At the r²SCAN level, AlTaO4 (aluminum tantalate) (C2/m) shows an ion-clamped dielectric constant of 3.65, a frequency of the lowest Γ-point optical mode of 97 cm⁻¹ and a highest optical phonon frequency for q → 0 including the nonanalytic term of 1054 cm⁻¹.

At the r²SCAN level, BaGdSb (I4/mmm) shows a magnetic moment of 2.75 μB/atom.

According to HSE06, CdGaON (Pca21) has a calculated E_g (direct) of 1.67 eV, a calculated E_gap with SO coupling of 1.66 eV, a mass density of 6.56 g/cm^3 and an energy relative to the most stable decomposition products of 114 meV/atom.

According to DD-RSH-CAM with spin-orbit coupling, CaTiGeO5 (C2/c) has a calculated DD-RSH-CAM minimum direct gap minus fundamental gap of 0.08 eV.

According to r²SCAN, Bi7Ta3O18 (C2/m) has a mass density of 9.33 g/cm^3, an energy relative to the most stable decomposition products of 4 meV/atom and a cohesive energy per atom of 5.27 eV atom⁻¹. Experimentally, Bi7Ta3O18 (phase not stated) has a density of 9.395 g/cm³ (from XRD lattice parameters).

According to r²SCAN, ordered Au2Se2.5S0.5 (Pmmn) has a V/N of 22.9 Å³/atom.

At the r²SCAN level, Sc2Ni2In (P4/mbm) shows a current spin polarization P (majority minus minority) of 0.00 %, an ω_p,min over all directions of 2.64 eV, a maximum plasma frequency over all directions of 4.42 eV, a ρλ product of 18.7 10⁻¹⁶ Ω m², a resistivity times electron mean free path along the axis where the product is smallest of 12.0 10⁻¹⁶ Ω m² and a ρ × λ (worst-case axis) of 25.9 10⁻¹⁶ Ω m².

According to anisotropic Eliashberg theory in r2SCAN, PrIr3B2 (P6/mmm) has a Tc within anisotropic Migdal-Eliashberg theory at the r2SCAN level of 6.3 K.

At the r²SCAN level, ZnAl2GeN4 (Pmn2_1) shows an electronic contribution to the dielectric constant from r2SCAN of 4.78.

According to Boltzmann equation in r2SCAN, NdPdBi (F-43m) has a relative coherence contribution to the lattice thermal conductivity at 300 K (r2SCAN) of 0.75 %, a max-to-min anisotropy ratio of the phonon thermal conductivity at 300 K from r²SCAN BTE calculations of 1.00, a minimum principal component of κ_ph(300 K) from the BTE at the r²SCAN level of 4.74 W/mK, a mean relative phonon linewidth at 300 K (r2SCAN) of 0.9 % and a Tr(κ_L)/3 at 300 K from DFT (r2SCAN) and the Boltzmann transport equation of 4.74 W/mK.

At the r2SCAN+U level, Mg2V3O8 (P63mc) shows a V/N of 10.5 Å³/atom.

At the r²SCAN level, V2B3 (Cmcm) shows a ρ_ph(300 K) along the best-conducting direction (r2SCAN, SOC-corrected where applicable) of 10.66 μΩ-cm.

At the r²SCAN level, Zr5TiN6 (C2/m) shows a ρ_ph(300 K) along the best-conducting direction (r2SCAN) of 19.00 μΩ-cm.

According to r2SCAN+D4 with independent particles and HSE06's gap, where absorption reaches 1 per μm, Sb3AsTe6 (P21/m) (remark: by direct transitions alone, 0.22 eV above the indirect gap) has a photon energy at which the absorption coefficient reaches 1 μm⁻¹ of 0.56 eV.

According to strained cells' levels (r2SCAN, without spin-orbit coupling), NaGaW2O8 (C2/c) (temperature: 900, bands: hse06, carriers: electrons, doping: 19) has an electron deformation potential of 1.5 eV.

According to r2SCAN+U, Mg2Nb2VO8 (C2/c) has a calculated E_g of 1.22 eV.

According to Boltzmann equation in r2SCAN, SrCaCoN2 (C2/m) (remark: without scattering by spins) has a max-to-min anisotropy ratio of the phonon thermal conductivity at 300 K from r²SCAN BTE calculations of 1.93, a minimum principal component of κ_ph(300 K) from the BTE at the r²SCAN level of 4.44 W/mK and a Tr(κ_L)/3 at 300 K from DFT (r2SCAN) and the Boltzmann transport equation of 6.72 W/mK.

At the r²SCAN level, Ga2Si2O7 (P2_1/c) shows a lattice thermal conductivity κ_a at 300 K from r2SCAN BTE calculations of 10.71 W/mK, a κ_L along b at 300 K (r2SCAN, phonon BTE) of 10.51 W/mK, a c-axis phonon thermal conductivity κ_ph at T = 300 K (Boltzmann transport equation, r²SCAN meta-GGA) of 9.06 W/mK, a thermal-conductivity-weighted median phonon mean free path at 300 K from r2SCAN BTE calculations of 76.5 nm, an isotopically pure average lattice thermal conductivity at 300 K (r2SCAN, BTE) of 10.31 W/mK and a r2SCAN BTE 4ph share of heat-carrying phonon scattering at T = 300 K of 6.0 %.

At the r²SCAN level, Zn2GeSe4 (I-42m) shows a compression modulus of 41 GPa.

At the Meep, on r2SCAN+rVV10 level, BiSc3Te2 (R-3m) shows a wire-grid polarizer extinction ratio at 193 nm of 22.0 dB and a transmittance of the wire-grid polariser at a wavelength of 193 nm of 29 %.

According to r2SCANh, Sc2(SeO3)2(SeO4) (P2_1/c) has a formation energy per atom of -1.85 eV atom⁻¹.

At the r2SCAN+rVV10 level, Ti4N5 (I4/m) shows a V/N of 10.1 Å³/atom.

According to r²SCAN, YAuO2 (P63/mmc) has a formation energy per atom of -2.44 eV atom⁻¹.

At the r²SCAN level, Nb3B2 (P4/mbm) shows a ρ(300 K) for 8 nm × 8 nm wire (r2SCAN, SOC-corrected where applicable) of 18.8 μΩ-cm, an electron momentum relaxation time at 300 K (Drude model) of 24.5 fs, a r2SCAN Ziman electron-phonon resistivity at 77 K, SOC-corrected where applicable of 0.63 μΩ-cm, a plasma energy ħω_p (r2SCAN) of 4.72 eV, a temperature coefficient of the phonon-limited resistivity at 300 K (r2SCAN, with any spin-orbit correction) of 0.434 % per K and a r2SCAN electrical resistivity anisotropy ratio (max/min, including any SOC correction) of 1.70.

According to r2SCAN+U, GdCuW2O8 (P-1) has a mass density of 7.86 g/cm^3 and an energy relative to the most stable decomposition products of 11 meV/atom.

At the r²SCAN level, Al2S3 (aluminum sulfide) (R-3c) shows a mass density of 2.89 g/cm^3 and a cohesive energy per atom of 4.42 eV atom⁻¹. When it is measured, the density is 2.36 g/cm³ (γ). When Al2S3 (P61) is measured, the cohesive energy is 4.59 eV per atom (heats of formation).

At the r2SCAN+rVV10 level, the Tl2BeSnTe4 (110) surface (I-42m) shows a specific surface energy of 0.30 J/m2.

According to r²SCAN, Ho3CoO6 (R-3) has a mass density of 8.46 g/cm^3 and an energy relative to the most stable decomposition products of 57 meV/atom.

At the r²SCAN level, the Ag2MnGeTe4 (116) surface (I-42m) (remark: perhaps lowered by a distortion) shows a specific surface energy of 0.34 J/m2.

According to r²SCAN, Sc4NiIr2 (R-3m) has a V/N of 18.3 Å³/atom.

According to phonons alone in r2SCAN, at 300 K, YNiGa4 (Cmcm) (spin-orbit: if heavy) has a ρ_ph(300 K) of 21.81 μΩ-cm and an electron MFP at 300 K (r²SCAN, incl. SOC correction if any) of 7.8 nm.

At the r2SCAN+rVV10 level, ordered MgSe0.5S0.5 (R-3m) (temperature: 300) shows a largest principal value of the r2SCAN BTE lattice thermal conductivity tensor at 300 K of 6.09 W/mK, an isotopically pure average lattice thermal conductivity at 300 K (r2SCAN, BTE) of 6.28 W/mK, a r2SCAN BTE 4ph share of heat-carrying phonon scattering at T = 300 K of 11.0 %, a thermal-conductivity-weighted median phonon mean free path at 300 K from r2SCAN BTE calculations of 15.9 nm, a lattice thermal conductivity κ_a at 300 K from r2SCAN BTE calculations of 6.09 W/mK and a κ_L along b at 300 K (r2SCAN, phonon BTE) of 6.09 W/mK.